formula; space group; system; functional; remark; result
reaction Ru(EtCp)(dmpd)* → Ru(cyclo[C(CHCH3)CHCHCHCH])(dmpd)* + H* on Ru(0001) precovered with 5.0 O per nm²; -; 1.59 nm² cell, dmpd: 2,4-dimethylpentadienyl; rev-vdW-DF2; "this method missed its lab check on clean surfaces' barriers; the barrier may be too high, as the path starts above the reactants' lowest state"; "activation energy (Ea) relative to the adsorbed reactant state 0.71 eV; transition-state energy relative to that on the clean surface, both referenced to the gas phase 0.35 eV"
hydroxylated m-HfO2(-111) (2.3 terminal OH/nm², 2.3 bridging OH/nm², 2.3 H2O/nm²); -; etch step *Hf + *OH + HCl(g) + H2O(g) → *Hf-Cl + H2O(g) + H2O(g) (HCl turning OH into H2O, with H2O as the proton's relay), 1.31 nm² surface cell; ωB97M-V//r2SCAN+rVV10; not checked against measurements; "E_ads of both molecules together before reaction (negative if bound) -1.31 eV; ΔE_rxn (separated reactants → separated products) -0.45 eV; energy of the adsorbed product state with respect to the separated reactants -1.96 eV; ΔE_des for both gaseous products 1.51 eV"
bare Mo(110) versus methylated amorphous SiO2 (a model of SiOCH), with 2.8 Si-CH3 and 1.4 OH per nm²; -; initial uptake of MoO2Br2 with no inhibitor, precursor at 10 Pa; transition-state theory on optB88-vdW//r2SCAN+rVV10 (no better than guessing on published processes); "r2SCAN+rVV10 missed its lab check on sticking probabilities; first steps on ideal surfaces, not a film's selectivity; one patch of a glass that a learned potential made; the slab may have a lower form; this approach missed its lab check on selectivity; uptake on Mo(110) may be too high"; "log10 of the ratio of the uptake rate on Mo(110) to that on SiOCH at 250 °C 5.6; log10 of the ratio of the uptake rate on Mo(110) to that on SiOCH at 400 °C 5.5; log10 of the ratio of the uptake rate on Mo(110) to that on SiOCH at 550 °C 5.4"
B4C; Cm; S on C's site, on the 2a site with 6 B neighbours at a mean 1.74 Å; r2SCAN with HSE06 band edges; such peaks were too low in GaN; free-to-bound emission peak (radiative hole capture, initial q = +1) 1.79 eV
HCHO adsorbed on Pt(111); -; -; r2SCAN+rVV10//rev-vdW-DF2; the same calculation in rev-vdW-DF2 missed its lab check; "chemisorption or physisorption energy (negative if bound) -1.04 eV; formation energy E_f with respect to gaseous CH4, H2O and H2 1.57 eV"
aqueous [Ce(C4H4O6)(H2O)6]²⁺; -; "square antiprismatic, singlet, ligand bound by 1 alcohol O and 1 carboxyl O, protonated at alcohol O and carboxyl O; ligand, in any protonation state: L-tartrate"; B3LYP-D4/C-PCM with no outer waters; -; largest harmonic vibrational wave number ν̃ 3827 cm⁻¹
t-phase Hf0.5Zr0.5O2 (P42/nmc) with 9.38% Cd (cation-site basis) and 4.69% compensating O vacancies (O-site basis); -; zero stress, one Zr15Hf14Cd3O61 special quasirandom structure (SQS); DFT-r2SCAN; "the same calculation in r2SCAN+rVV10 missed its lab check; the polar phase is strongly distorted; a more distorted form of the stress-free polar phase is lower; the tetragonal cell is distorted, and is tetragonal only on average"; energy relative to the polar orthorhombic Pca2_1 phase -44.8 meV per formula unit
4H hexagonal SrGeO3; -; stress-free; HSE06 on r2SCAN+rVV10 geometries; "not checked against measurements; the 4H hexagonal cell's phonons weren't tested"; total energy with respect to the perovskite phase 35.8 meV per formula unit
the gas-phase reaction AlCpI2 → AlCp + I2; -; -; optB88-vdW//PBE0-D3(BJ); not checked against measurements; ΔrH(298 K) 267.0 kJ/mol
interstitial O in amorphous InGaZnO4 (cooled at 3 K/ps); -; at a site where it rests at charge 0 as a peroxide ion, with O bonded to Zn at 2.05 Å, In at 2.24 Å, In at 2.26 Å, and O bonded to In at 2.13 Å, In at 2.17 Å, Fermi level at the conduction band minimum, against ½O2; HSE06 (relaxed in HSE06); "a learned potential made the glass; not checked against measurements, and a related check on crystals missed; one site in one model; includes a lasting rearrangement of the glass"; "energy required to form the defect in charge state -1 0.56 eV; energy required to form the defect in charge state -2 -0.92 eV"
bond-breaking step MoCl4* → MoCl3* + Cl* on hydrogen-precovered molybdenum (110), 10.7 H nm⁻²; -; surface cell area 1.12 nm²; rev-vdW-DF2; this method missed its lab check on clean surfaces' barriers; "transition-state energy referenced to the vapour-phase reactant -4.20 eV; transition-state energy relative to that on the clean surface, both referenced to the gas phase 1.38 eV"
aqueous-phase attack of the H2PO4⁻ ion that cleaves the Si–N bond of Si(NH2)3-NHSiH3 (a cluster representing silicon nitride); -; 3 added explicit waters, c(etchant) = 1 mol/L, along the associative path; ωB97M-V/C-PCM//B3LYP-D4; "this method missed its lab check; probably overstates the barrier, as another protonated group would leave first; ωB97M-V's Si-N barriers are far below those from measured etch rates"; "free energy of activation ΔG_act (25 °C, max. rise from reactants or any prior minimum, even off-path) 44.9 kJ/mol; log10 of the reaction rate per bond in 1/s from the Eyring equation at 25 °C with 1 M etchant 4.9"
Si(100)-(2×1) with the dangling bond of every dimer atom saturated by one H; -; "Si atom (in C8H11O2Si; bonded to 2 O and C, and to Si of the surface) of the adsorbed product of the step Si-H* + SiPh(OMe)3 → Si-SiPh(OMe)2* + MeOH, surface coverage 0.85 nm⁻²"; r2SCAN ΔSCF on r2SCAN+rVV10 geometries; "its lab check passed, but had no case like this; the product may have lower forms"; "Si 2p3/2 XPS peak position on a binding-energy scale zeroed at the adsorbate-free surface's vacuum level and calibrated with one measured line 105.57 eV; ΔEB(Si 2p3/2) relative to the substrate line 1.72 eV; initial-state part of BE(Si 2p3/2) − BE(substrate Si 2p3/2) 0.49 eV; Si 2p3/2 XPS shift due to final-state effects, measured from the substrate's own peak 1.23 eV"
loss of Cl from Al(CH3CH(CH2)CH3)2Cl* to form Al(CH3CH(CH2)CH3)2* + Cl* on the Al-terminated (110) facet of γ-phase TiAl; -; -; rev-vdW-DF2; this method puts whole depositions too far uphill; ΔE_rxn (species adsorbed separately) 0.15 eV
CuAl2; I4/mcm; (301) surface, outer planes as cut: Al/Al/Cu/Al at depths of 0.0/0.1/0.5/0.9 Å, axes: 6.0 × 6.0 × 4.9 Å; optB88-vdW//rev-vdW-DF2; not checked against measurements; γ_surf (at mid-range chemical potentials) 1.26 J m⁻²
Heusler Rh2CuSn; Fm-3m; r2SCAN structure; DFT-PBEsol; -; product of bulk resistivity and electron mean free path, ρ₀λ, for constant mean free path 13.6 ×10⁻¹⁶ Ω m²
orthorhombic Ni3Ta; -; geometry optimized at the r²SCAN level, axis convention a < c < b; DFT-HSE06; -; mean Fermi velocity vF 5.06 ×10⁵ m/s
the gas-phase dissociation SnH2(thf) → SnH2 + THF; -; thf: tetrahydrofuran; B2GP-PLYP-D3(BJ)//ωB97X-D3(BJ); not checked against measurements; dissociation energy at 0 K 0.76 eV
N on O's site in amorphous In-Ga-Zn oxide (In:Ga:Zn = 1:4:1); -; charge -1, as a nitride ion, with N bonded to Ga at 1.89 Å, Ga at 1.92 Å, Ga at 1.93 Å, Ga at 2.19 Å; DFT-r2SCAN; a learned potential made the glass; "highest harmonic wavenumber of the defect with the host atoms frozen 716 cm⁻¹; net atomic charge of that N from Bader analysis -1.62 e"
a-InGaZnO (In:Ga:Zn = 2:2:1); -; "O atom (bonded to 2 In, 1 Ga and 1 Zn; 3.93 Å from the defect) at interstitial H (charge +1; as a hydroxyl; nearest metals Ga at 2.5 Å, Ga at 2.5 Å, In at 2.6 Å, Ga at 2.7 Å and In at 3.1 Å)"; DFT-r2SCAN; "not checked against measurements; a learned potential made the glass; without the cell's charged background, about 0.2 eV higher per unit of positive charge; with the core hole its sign may differ"; "initial-state chemical shift of the O 1s binding energy from its mean in the defect-free film 0.71 eV; defect-induced initial-state shift in the O 1s binding energy of the same atom -0.10 eV"
gaseous ReO2Me⁻; -; doublet, anion of: methyldioxorhenium; ωB97X-D3(BJ); -; "stockholder (Hirshfeld) charge on Re 0.18 e; Hirshfeld charge on each O atom -0.46 e; Hirshfeld charge of the methyl ligand -0.26 e; Hirshfeld ρs(Re) 0.87; Hirshfeld spin population per O atom 0.03; Hirshfeld spin population of the methyl group 0.07"
H loss from adsorbed SiHCl3 to give SiCl3* and H* on the Co/Si termination of CoSi(100) after preadsorption of 7.7 O atoms nm⁻²; -; surface cell area 1.17 nm²; harmonic transition-state theory on RPBE//rev-vdW-DF2; "the surface itself rearranges; the layer rearranges into a lower form than its reference; an adsorbed state may be short-lived; the layer has a lower arrangement that the search missed; counts from the reactant's rearranged layer; the barrier may be too low, as DFT didn't follow the whole path"; log10 of the site-normalized backward rate constant in s⁻¹ at unit coverages, 300 °C -2.8
zinc-blende GeSi; F-43m; interstitial O, ordered model, neutral; DFT-HSE06; "from a small supercell, whose images affect the defect strongly; rough, as an atom is too loosely held to be harmonic"; "on-site spring constant k_min of oxygen in the most compliant direction 0.7 eV/Å²; intermediate principal value of the onsite force-constant tensor Φii of the oxygen atom 3.6 eV/Å²; on-site force constant of O along the stiffest direction 54.7 eV/Å²"
α-quartz silica; -; B_Si-P_Si associate, charge -1, spin 1/2, about C1 symmetry, nucleus: O with 1 P at 1.61 Å and 1 Si at 1.62 Å, 1.61 Å from the atom with the most spin, the higher in isotropic coupling's size of 2 such; PBEsol on HSE06 geometries; this charge is never the stable one; "¹⁷O Fermi contact term -30.2 MHz; ¹⁷O axial hyperfine parameter b with A∥ = a + 2b -4.78 MHz; quadrupolar coupling constant χ of oxygen-17 -7.23 MHz; net spin within the atom's Voronoi cell 0.032 electrons"
dissociative electron ionisation of an isolated BHI molecule giving neutral BI, H⁺ and 2 outgoing electrons; -; -; PBE0-D3(BJ)//ωB97X-D3(BJ); not checked against measurements; thermochemical onset at 0 K 16.70 eV
InAs (space group F-43m) doped with 2.8×10²⁰ cm⁻³ Si occupying 1.56% of the As sublattice; -; periodically repeated neutral impurity, at the pure host's r2SCAN+rVV10 lattice constants, SOC not included; DFT-r2SCAN; not checked against measurements; "VBM position above EF 0.112 eV; depth of EF below the CB edge 0.230 eV"
gaseous InH3(AsH3); -; name: (arsine)trihydridoindium; B2GP-PLYP-D3(BJ)//ωB97X-D3(BJ); not checked against measurements; "vertical ionisation energy (VIE) 9.75 eV; adiabatic ionization potential (cation consists of loosely bound fragments) 7.27 eV; EA (adiabatic) 0.23 eV; vertical detachment energy (VDE) of the anion 1.22 eV"
cubic copper (Cu); Fm-3m; cleavage along a (111) plane doped with S at Cu sites, 4.52 S atoms/nm² (1 per 4 primitive surface cells), charge-neutral supercell, cleaved between atomic layers 2.06 Å apart; DFT-r2SCAN; this method missed its lab check; "change in relaxed work of separation per S atom (bulk-to-surface segregation energy, negative if embrittling) -1.50 eV; change in relaxed work of separation ΔW_sep/W_sep,0 relative to the pure crystal -34.6 %"
gaseous CH2FI; -; name: fluoroiodomethane; r2SCAN-D4//ωB97X-D3(BJ); -; adiabatic ionisation energy 9.59 eV
polar o-ZrO2 with 3.12% of the cations replaced by Mg and 1.56% of the O sites left vacant as compensation; -; (001) thin film under +2% epitaxial strain, equal biaxial, one Zr31MgO63 SQS supercell, single-domain, Cartesian 1 along the longest lattice vector of the polar cell, 3 along +P with fluorite as the zero of polarization; r2SCAN+rVV10; not checked against measurements; d33,eff of a clamped film along the film normal -6.12 pm/V
6-atom molybdenum nucleus on the clean RuAl(110) surface; -; before reaction with the surface; r2SCAN+rVV10; "this method missed its lab check; the slab's magnetism may be an artefact"; energy of the heaped or upright form less the flat-lying form 0.76 eV
gas-phase dissociative ionization e⁻ + HNsBu2 → CH3CHNHCH(CH3)CH2CH3⁺ + C2H5 + 2 e⁻; -; parent molecule: di-sec-butylamine; PBE0-D3(BJ)//ωB97X-D3(BJ); -; thermochemical onset at 0 K 8.28 eV